Computed values

Mg3Ni6Si5 (Pmmn, #59) by r2SCAN → bare plasma frequency ω_pl 3.61 eV, v_F,rms 3.65 ×10⁵ m/s, λ × ρ_0 15.1 ×10⁻¹⁶ Ω m², ħω_p,min 2.75 eV, maximum plasma frequency 4.74 eV, resistivity × MFP along the best axis 9.35 ×10⁻¹⁶ Ω m²
Gd3SnO (Pm-3m, #221) by r2SCAN → net spin moment 0.00 Bohr magnetons per atom